Simulation summary

r²SCAN+rVV10 run on CuY2KBr8 [P-1] finished: calculated Eg^dir = 2.18 eV
r²SCAN+rVV10 shifted to the HSE06 gap run on Ta3SeI3Br4 [P3m1] finished: ordinary index no at 589 nm (E ⊥ c) = 2.72, refractive index along the c axis at 589 nm = 2.86
r²SCAN + spin-orbit coupling run on BeFr2Te2 [Ibam] finished: spin splitting of the valence band = 0.00 meV, spin-splitting coefficient αVB = 0.00 eV Å, energy separation of the spin-split conduction bands = 0.00 meV, linear spin-splitting coefficient of the conduction band = 0.00 eV Å
r²SCAN run on Ga3NiSc3 [C2/m] finished: gallium 4p occupation number per atom = 2.7, EF-referenced center of mass of the occupied Ga 4p partial DOS = -2.29 eV
r²SCAN+U run on MnCoMg14O16 [Pmmm] finished: hole eff. mass (a direction) = 1.1 mₑ, hole effective mass along the c axis = 4.2 mₑ
r²SCAN run on Ga4InPt3Ca2 [P-4m2] finished: In NQCC (absolute value) = 53.4 MHz, In NQR frequency ν_NQR (highest line) = 8.89 MHz
r²SCAN run on Cu3Mg2Ge [P63/mmc] finished: imaginary part of the interband dielectric function at 0.5 eV = 26, imaginary part of the interband dielectric function at 0.75 eV = 14, imaginary part of the interband dielectric function at 1 eV = 19, imaginary part of the interband dielectric function at 1.25 eV = 33, imaginary part of the interband dielectric function at 1.5 eV = 35, imaginary part of the interband dielectric function at 2 eV = 28
r²SCAN run on TcK2N3 [Cmcm] finished: Bader volume averaged over K sites = 21.5 Å3, Bader volume averaged over Tc sites = 12.9 Å3, Bader volume averaged over N sites = 21.0 Å3
r²SCAN run on U6Co12Ge4C [Im-3m] finished: density ρ = 12.2 g/cc
r²SCAN+U+rVV10 run on FeKRbCl4 [P21] finished: closest Fe–Cl contact distance = 2.30 Å, closest K–Cl contact distance = 3.14 Å, closest Rb–Cl contact distance = 3.27 Å
r²SCAN run on Ga4CoSm [Cmcm] finished: CIELAB lightness = 81, colour parameter a* = -2, CIELAB yellow-blue coordinate b* = 0.00, C*ab = 2
r²SCAN+rVV10 run on C13H11ClN2O7 [P-1] finished: nitrogen 2p occupation number per atom = 2.4, occupied N 2p band center relative to the valence band maximum = -6.51 eV, chlorine 3p occupation number per atom = 1.4, occupied Cl 3p band center relative to the valence band maximum = -6.97 eV
r²SCAN+rVV10 shifted to the HSE06 gap run on PuNa3Cl8 [P2] finished: refractive index in the long-wavelength limit = 1.71, optical dielectric constant = 2.94, n(589 nm) = 1.77, static electronic birefringence = 0.117, birefringence at 589 nm = 0.168, absorption threshold for vertical transitions at α = 1 μm⁻¹ = 2.62 eV
r²SCAN run on Hf2TiInB [P4/mmm] finished: plasma frequency = 0.97 eV, rms band velocity at the Fermi level = 2.52 ×10⁵ m/s, interconnect figure of merit ρλ = 145 ×10⁻¹⁶ Ω m², minimum plasma frequency = 0.73 eV, largest principal plasma frequency = 1.07 eV, product of resistivity and electron mean free path along the most favourable axis = 127 ×10⁻¹⁶ Ω m²
r²SCAN run on PuSrO5 [C2/c] finished: net magnetic moment μ = 0.00 μB/atom
r²SCAN run on Au8Zn2Sn [C2/m] finished: gold 5d occupation number per atom = 9.8, EF-referenced center of mass of the occupied Au 5d partial DOS = -4.69 eV, zinc 3d occupation number per atom = 10, EF-referenced center of mass of the occupied Zn 3d partial DOS = -7.79 eV, tin 5s occupation number per atom = 1.7, EF-referenced center of mass of the occupied Sn 5s partial DOS = -7.32 eV
r²SCAN+rVV10 run on Fr2SiP2 [Ibam] finished: formation enthalpy = -0.58 eV/atom
r²SCAN+U run on Ni2ZnF6 [P42/mnm] finished: C11 = 141 GPa, C12 = 113 GPa, C13 = 96.3 GPa, C33 = 217 GPa, C44 = 43.0 GPa, C66 = 95.8 GPa
r²SCAN+rVV10 shifted to the HSE06 gap run on C14H10ClNO6 [P-1] finished: refractive index for 589 nm light polarised at an angle of 45° to the b-axis = 1.49, RI at 589 nm (vibration direction 16° from a) = 1.91, index of refraction at 589 nm for light polarized 43° from the c-axis = 2.12
r²SCAN run on SnNi6Co [P-6m2] finished: net magnetic moment μ = 0.63 μB/atom
r²SCAN run on Ca3AgAu [Pm] finished: Bader volume averaged over Ca sites = 19.5 Å3, Bader volume averaged over Ag sites = 42.5 Å3, Bader volume averaged over Au sites = 49.7 Å3
r²SCAN run on InAg4Sc2 [R-3m] finished: nearest-neighbour spacing d(Ag–Ag) = 2.82 Å, closest Sc–Ag contact distance = 2.83 Å, closest Ag–In contact distance = 2.85 Å
r²SCAN run on Ir6NbTa [P4/mmm] finished: real dielectric function ε1(633 nm) = 26, imaginary part of the dielectric function at 633 nm = 36
r²SCAN run on Al2CuNi2 [C2/c] finished: optical reflectivity R at 450 nm = 40 %, optical reflectivity R at 550 nm = 51 %, optical reflectivity R at 633 nm = 58 %, optical reflectivity R at 650 nm = 60 %